r2SCAN+rVV10 run on polar Pca2_1 Hf0.5Zr0.5O2(001) slab between the O faces of two IrO2(100) electrodes shorted together, 8 cation planes thick, ordered alloy, rutile IrO2 strained to fit the film, abrupt single-domain model, polarization counted from cubic fluorite, with 1 O added for each outermost cation at its top interface, polarized toward the top interface (remark: the same calculation in HSE06 missed its lab check; carriers spilled into the film in r2SCAN+rVV10, so barriers and fields reflect a pinned band edge, not the interface) finished: Φ_n (P pointing away from the interface) = 3.74 eV, n-type Schottky barrier with polarisation pointing towards the interface = 5.09 eV, p-type SBH (polarization away from the interface) = 0.92 eV, E_F − E_V at the interface that the polarisation points towards = -0.43 eV
RPBE on r2SCAN geometries run on rhodium silicide (RhSi) (Pnma), In diffusing by the vacancy mechanism, Si-substitutional, in a pair with V_Si, axes chosen so that c > a > b (remark: not checked against measurements) finished: impurity–vacancy binding energy (positive if attractive) = 0.39 eV